Calculated properties

Task: estimate the ωB97M-V//ωB97X-D3(BJ) result for gaseous AlMe(OEt) (name: ethoxo(methyl)aluminium) (remark: not checked against measurements).
Answer: vertical ionization potential 7.12 eV, adiabatic ionization energy 6.18 eV, vertical electron affinity EA_v 0.84 eV, adiabatic electron affinity E$_{ea}$ 1.17 eV and anion vertical detachment energy 1.41 eV

Q: What does a collision-limit estimate on CCSD(T)//PBE0-D3(BJ) with Lindemann falloff give for the gas-phase reaction AlH(CH3)F → AlHF + CH3 (remark: not checked against measurements)?
A: The log10 of the upper limit to the rate constant in s⁻¹ at 300 °C in 100 Pa of N$_{2}$ is -14.6.

Q: What does B2GP-PLYP-D3(BJ)//ωB97X-D3(BJ) give for electron-impact ion-pair formation from gas-phase SiF$_{2}$(SH) giving SiF(SH)⁺ and F⁻ (remark: not checked against measurements)?
A: The 0 K thermochemical threshold energy is 10.57 eV.

Q: What does r2SCAN+rVV10 give for wurtzite GaN with a nitrogen vacancy at a 180° domain wall on the (21$\bar{3}$0) plane (IDB* wall with one kink per 2.5 unit cells, moving by kink propagation, q = +1, wall area per defect 87 Å²) (remark: not checked against measurements)?
A: The pristine-wall migration barrier for the same area of wall is 1.138 eV.

Task: estimate the r2SCAN ΔSCF on r2SCAN+rVV10 geometries result for a C atom (bonded to H, C and S, and to Ru of the surface; one of 2 alike) of intact adsorbed thiophene on clean Ru(0001) (at a coverage of 0.99/nm²) (remark: not checked against measurements; at best metastable, as a reacted form is lower).
Answer: core-level C 1s binding-energy shift (relative to C bonded to H, C and S in gaseous thiophene, after adding the adsorbate-free surface's work function) -1.22 eV, initial-state part of the C 1s shift (relative to C bonded to H, C and S in gaseous thiophene, after adding the adsorbate-free surface's work function) 1.70 eV and final-state (screening) part of the C 1s shift (relative to C bonded to H, C and S in gaseous thiophene, after adding the adsorbate-free surface's work function) -2.92 eV

Q: What does LAK with a full core hole on r2SCAN geometries give for an O atom (of a hydroxyl; neighbours In at 2.18 Å (which has 5 O), In at 2.19 Å (5 O), In at 2.29 Å (7 O); H at 1.001 Å; 1.0 Å from the defect) at interstitial H (charge +1; as a hydroxyl; nearest metals In at 2.5 Å, In at 2.5 Å, In at 2.7 Å, In at 2.8 Å and In at 2.9 Å) in amorphous In2O3 (remark: such values missed their lab check; a learned potential made the glass)?
A: The O K-edge XANES onset shift (same atom, with defect minus without) is 2.30 eV and the O K-edge XAS centroid shift vs. the same atom in the defect-free structure is 1.24 eV.

Q: What does PBE0-D3(BJ)//ωB97X-D3(BJ) give for the electron-induced cleavage of a free BF$_{2}$(OH) molecule into neutral BF$_{2}$, the OH⁺ fragment ion and 2 outgoing electrons (remark: not checked against measurements)?
A: The 0 K thermochemical threshold energy is 19.22 eV.

Q: What does RPBE ΔSCF on r2SCAN+rVV10 geometries give for a C atom (bonded to O and Mo; one of 3 alike) of intact adsorbed Mo(CO)6 on clean Co(0001) (at a coverage of 1.19/nm²) (remark: its lab check passed, but had no case like this; at best metastable, as a reacted form is lower)?
A: The C 1s core-level binding energy relative to E$_{F}$ (calibrated against one experimental peak) is 285.67 eV.

Q: What does HSE06 give for titanium ad-atom on a single freestanding sheet of 2H-phase MoTe$_{2}$ (remark: the same atoms are lower as another defect; such values missed their lab check)?
A: The (0/1-) charge transition level above the VBM is 1.43 eV, the (0/1-) charge transition level below the CBM is 0.14 eV and the (0/-1) transition level referenced to vacuum is -3.79 eV.

Q: What does r2SCAN give for a Ga atom (neighbours O at 1.82, 1.83, 1.88 and 2.10 Å; H at 1.74 Å; nearest metal Ga at 2.98 Å; 1.74 Å from the defect) at an O vacancy holding two H (charge +1; as two H on metals; the missing O was bonded to 1 In, 1 Ga and 2 Zn; nearest metals In at 1.8 Å, Zn at 2.2 Å, Zn at 2.2 Å, Ga at 2.3 Å and Zn at 3.5 Å) in amorphous indium gallium zinc oxide with an atomic ratio of In:Ga:Zn = 2:1:1 (remark: a learned potential made the glass; the structure isn't a minimum in HSE06; this method's Ga and In couplings were 30 to 70% too small in two measured radicals; the isotropic part lacks core polarization; this form is never the stable one in HSE06)?
A: The a$_{iso}$ for ⁶⁹Ga is -60.7 MHz, the principal value of A(⁶⁹Ga) with the smallest magnitude is -36.4 MHz, the principal value of A(⁶⁹Ga) with the second-largest magnitude is -71.7 MHz and the gallium-69 principal hyperfine parameter A of largest magnitude is -73.9 MHz.

Task: estimate the RPBE on r2SCAN+rVV10 geometries result for a shorted capacitor of tetragonal (P4mm) BaTiO3 (001) between Co-ended CoAl(001) electrodes (17 cation planes thick, ending in TiO2, CsCl-type CoAl strained to fit the film, abrupt single-domain model) (remark: the same calculation in HSE06 missed its lab check; carriers spilled into the film in r2SCAN+rVV10, so barriers and fields reflect a pinned band edge, not the interface).
Answer: n-type Schottky barrier with polarisation pointing away from the interface 0.46 eV, electron Schottky barrier height with polarization pointing toward the interface -0.14 eV, depth of the valence-band maximum below the electrode Fermi level (P away from the interface) 1.43 eV and p-type SBH (polarization into the interface) 2.03 eV

Task: estimate the PBE0-D3(BJ) result for gaseous Al(MeCp).
Answer: shortest bond length from the central Al to a ligand C atom 2.328 Å, maximum Al-C bond length (center to ligand) 2.351 Å, IAO charge on the central Al 0.29 e and q(Al) from Bader analysis, central atom 0.79 e